Compound & System & Method & Remark & Result \\
\hline
reaction tmm* → CH2C(CH)CH2* + H* on Ru(10-15) & tmm: trimethylenemethane & r2SCAN+rVV10//rev-vdW-DF2 & the same calculation in rev-vdW-DF2 missed its lab check & activation barrier from the adsorbed reactant 0.61 eV \\
dissociation of adsorbed CH2CCH2 into adsorbed CH2CCH and H on Mo(321) & - & rev-vdW-DF2 & this method missed its lab check & activation barrier from the adsorbed reactant 0.35 eV; energy of the transition state relative to the gas-phase reactant -2.70 eV \\
SiBr3* → SiBr2* + Br* on the Si/Ti-terminated C54-TiSi2(131) surface (lattice parameters a < b < c) & - & r2SCAN+rVV10//rev-vdW-DF2 & the same calculation in rev-vdW-DF2 missed its lab check; a reactant or product has no intact minimum; further bonds break past the saddle & activation barrier from the adsorbed reactant 0.11 eV \\
CH3C(CH3)NH(a) → CH3C(CH3)N(a) + H(a) on the Al-terminated (110) face of Al3Ta & - & RPBE//rev-vdW-DF2 & a structure isn't fully relaxed; the program warned about an electronic state & activation barrier from the adsorbed reactant 1.22 eV; energy of the transition state relative to the gas-phase reactant 0.58 eV \\
the reaction Ta(NH2)I4* → Ta(NH)I4* + H* on N-terminated ε-TaN(10-11) & - & optB88-vdW//rev-vdW-DF2 & the same calculation in rev-vdW-DF2 missed its lab check; the barrier may be far too high, as the path may not begin at the reactant's lowest pose & activation barrier from the adsorbed reactant 1.10 eV \\
the reaction C2H6* → 2 CH3* on Al-terminated θ-CuAl2(001) & - & r2SCAN+rVV10//rev-vdW-DF2 & the same calculation in rev-vdW-DF2 missed its lab check & activation barrier from the adsorbed reactant 2.92 eV; energy of the transition state relative to the gas-phase reactant 2.72 eV \\
loss of one H atom from adsorbed HCOOH to the Rh(111) surface, leaving COOH* and H*, at a CO precoverage of 9.9 per nm² & supercell area of 1.01 nm² & optB88-vdW//rev-vdW-DF2 & the same calculation in rev-vdW-DF2 missed its lab check on clean surfaces' barriers & activation barrier from the adsorbed reactant 1.30 eV; reverse activation barrier from the separately adsorbed products 0.83 eV; energy of the transition state relative to the gas-phase reactant 0.33 eV \\
the reaction CH3NH* → CH3N* + H* on Cu(111) & - & rev-vdW-DF2 & this method missed its lab check & activation barrier from the adsorbed reactant 1.30 eV \\